Simulation summary

LDA predicts that a neutral Pb vacancy defect in PbGeO4 (Pmn21, No. 31) (relative to the pure elements, supercell of 24 atoms) has a ΔEf of 9.34 eV.

HSE06@PBE predicts that the (100) surface plane of theta-aluminium oxide (17.4 Å slab) has a calculated smallest direct gap of 6.265 eV. In experiments on bulk Al2O3 (α, R-3c), the band gap is 8.8 eV (300 K).

r2SCAN predicts that Pt2SiGe (Pmc21) has a near-Fermi-level density of states (DOS, window half-width ≈ 0.4 eV) of 0.230 states/eV per atom.

LDA gives a sheet of Hf2TeSe3 (P-3m1) (1 layer) an electron work function of 5.22 eV.

r2SCAN+D3(BJ) predicts that the (11-20) surface plane of wurtzite magnesium selenide (P63mc, No. 186) (4.2 Å slab) has an electron affinity of 2.94 eV.

LDA predicts that the (11-20) surface plane of In2Ga2AlAs5 (R3m, No. 160) (8.3 Å slab) has an electron affinity of 4.06 eV.

PBEsol gives a neutral Si vacancy defect (4-fold site) in Si8C5Ge3 (P-4, No. 81) (relative to the pure elements, supercell of 32 atoms) a ΔEf of 2.48 eV.

PBE gives a neutral Al vacancy defect (site 4 of 4) in Co3Al8 (C2/m, No. 12) (33-atom supercell) a near-Fermi-level density of states (DOS, window half-width ≈ 0.4 eV) of 0.390 states/eV per atom.

PBE gives a neutral Mn vacancy defect in MnFe2Ge (R-3m, No. 166) (relative to the pure elements, supercell of 32 atoms) a ΔEf of 1.46 eV.

PBE+D3(BJ) gives neutral interstitial Li in Sr2MgH6 (P-3m1, No. 164) (27-atom supercell) a calculated widest band gap in the vicinity of the Fermi level of 2.685 eV and a calculated gap between the highest occupied and lowest unoccupied levels of 0.000 eV.

PET-MAD-S 1.6 (machine-learned potential) gives the (11-20) surface plane of Au6Cu (R-3m, No. 166) (4.4 Å slab) a surface energy γ of 1.20 J/m^2.

r2SCAN predicts that Ta8C5 (R-3m, No. 166) (remark: doubtful: it includes the strain energy of another functional's geometry) has an E_form of -0.66 eV atom⁻¹.

TPSS gives Te substituting for Sb in KCdSb (P4/nmm) (1 in 8) a calculated gap between the highest occupied and lowest unoccupied levels of 0.000 eV.

MACE-MPA-0 (machine-learned potential) gives NbSiC2 (Cm) an average volume per atom of 12.1 Å³ per atom.

PBEsol predicts that Ca6As2I2ClBr3 (P-4m2) has a Ca6As2Cl3Br3–Ca6As2I3Br3 mixing energy (P-4m2 endmembers as reference) of 6.560 meV per atom.

PBE predicts that neutral Hf on the Ti site (next to 6 N) in Ti3HfCN3 (P4/mmm, No. 123) (32-atom supercell) has an average outward breathing displacement of the defect's nearest neighbours of 0.024 angstrom and a maximum change in position of a host atom of 0.030 angstrom.

r2SCAN+rVV10 gives a sheet of 2H-SnS2 (P-3m1) (4 layers) an energy of cleavage of 0.27 J/m^2.

PBE gives the (100) surface plane of WGeSn (C2/m, No. 12) (17.3 Å slab) (remark: doubtful: it includes the strain energy of another functional's geometry) a surface energy γ of 0.83 J/m^2.

PBEsol predicts that the (10-10) surface plane of Mg5Pb (P-62m, No. 189) (14.5 Å slab) has an average nearest-neighbor distance of 3.134 angstrom, a film thickness measured between the outermost atomic centers of 12.81 angstrom and a minimum interatomic distance of 3.041 angstrom.

PET-OMat-S (machine-learned potential) predicts that a neutral S vacancy defect (next to 3 W) in TaWS2Se2 (P3m1, No. 156) (relative to the pure elements, supercell of 24 atoms) (remark: doubtful: it includes the strain energy of another functional's geometry) has a ΔEf of 3.41 eV.

MACE-MPA-0 (machine-learned potential) gives a neutral Ga vacancy defect in ordered In0.75Ga0.25As (P-43m, No. 215) (relative to the pure elements, supercell of 32 atoms) a ΔEf of 1.95 eV.

r2SCAN predicts that the (100) surface plane of Li2GeO3 (lithium metagermanate) (Cmc21, No. 36) (9.7 Å slab) has an average nearest-neighbor distance of 1.788 angstrom, a film thickness measured between the outermost atomic centers of 7.907 angstrom and a minimum interatomic distance of 1.708 angstrom.

PBE predicts that a film, in (001) orientation, of AlCu (around 13 Å in thickness, indices relative to the ordered structure's axes, outermost Cu exchanged for Au) has an electron work function of 4.62 eV.

PET-OMat-S (machine-learned potential) gives a neutral Ti vacancy defect in TiAl3 (titanium trialuminide) (C2/m, No. 12) (24-atom supercell, Ti-rich conditions) a ΔEf of 2.04 eV.